DFT results

Q: What does PBEsol on HSE06 geometries give for As on Si's site next to a vacancy of C in 4H-SiC (space group P63mc) (4H polytype, charge +2, spin 1/2, on the hexagonal site of C and the hexagonal site of Si, about C3v symmetry, nucleus: C with 4 Si at 1.88 to 1.89 Å, 4.78 Å from the atom with the most spin, mean of 3 alike)?
A: The ¹³C isotropic hyperfine parameter a_iso is 6.02 MHz, the ¹³C anisotropic hyperfine parameter b (A∥ = a + 2b) is 1.27 MHz and the net spin within the atom's Voronoi cell is 0.012 electrons.